Calculated properties

| crystal | space group | case | method | remark | result |
|---|---|---|---|---|---|
| cubic MgTe | Fm-3m, No. 225 | under biaxial strain of +1% in the (001) plane | PBEsol on HSE06 bands + spin-orbit coupling | - | isotropic average of the electron mobility at T = 300 K 196.0 cm²/Vs; mean μ<sub>e</sub> in the strained plane at 300 K 220.3 cm²/Vs; μ<sub>n</sub> (300 K, normal to strain plane) 147.4 cm²/Vs; one-third of the trace of the hole mobility tensor at 300 K 36.45 cm²/Vs; mean in-plane hole mobility at 300 K (plane of strain) 38.44 cm²/Vs; hole mobility perpendicular to the strained plane at 300 K 32.48 cm²/Vs |
| orthorhombic Mo<sub>5</sub>Al | Cmmm, No. 65 | - | DFT-PBEsol | without LO-TO splitting | highest phonon wavenumber at q = 0 (without LO–TO splitting) 361 cm-1 |
| orthorhombic Al<sub>4</sub>NAs<sub>3</sub> | Amm2, No. 38 | under biaxial strain of +1.5% in the (001) plane | GFN1-xTB (tight binding) | doubtful: it relaxed to a cell whose proportions differ from the given one's by over 8% | E(ε) − E(0) 2.135 meV atom⁻¹; mean in-plane stress (negative in compression) 1.247 GPa |
| tetragonal LaRu<sub>2</sub>SiAs | I4mm, No. 107 | ε<sub>biax</sub> = +1% in the (001) plane, all other strains zero | LDA+SOC | - | D(E) averaged from about 0.2 eV below to about 0.2 eV above E<sub>F</sub> 0.457 states/eV per atom |
| monoclinic Mg<sub>2</sub>Cd<sub>3</sub>SeS<sub>4</sub> | Cm, No. 8 | - | DFT-PBEsol | - | effective mass of electrons 0.17 m0 |
| trigonal HfZr<sub>2</sub>SiC<sub>4</sub> | P3m1, No. 156 | - | DFT-PBEsol | without LO-TO splitting | highest phonon wavenumber at q = 0 (without LO–TO splitting) 750 cm-1 |
| rhombohedral Ti<sub>2</sub>Pt<sub>2</sub>GeSi | R3m, No. 160 | -0.75% strain applied along the [0001] axis | DFT (r2SCAN) | - | E(ε) − E(0) 0.772 meV atom⁻¹; applied uniaxial stress (σ > 0 for tension) -1.823 GPa |
| RbKNaTiOF5 | Imm2 | - | optB86b-vdW | doubtful: it includes the strain energy of another functional's geometry | E<sub>f</sub> -3.20 eV atom⁻¹ |
| tetragonal CaZrN<sub>2</sub> | P4/nmm, No. 129 | - | DFT (r2SCAN) | - | density 4.120 g/cm3; mean distance to the closest neighbouring atom 2.125 Å; lattice parameter a 3.954 Å; lattice constant c 8.215 Å; average Zr-site bond length (5 nearest neighbors) 2.121 Å |
| hexagonal MoNiRu | P-6m2, No. 187 | in the unit cell of MoNiCu | DFT (LDA) | - | magnetic moment 0.00 Bohr magnetons per atom |
| orthorhombic In<sub>4</sub>S<sub>4</sub>TeSe | Imm2, No. 44 | - | r2SCAN+D3(BJ) | - | static dielectric constant ε<sub>0</sub> 8.0 |
| BaMgPtO3 | C2/m | - | DD-PBE0+SOC | - | calculated lowest direct band-gap energy E<sub>dir</sub> 2.965 eV |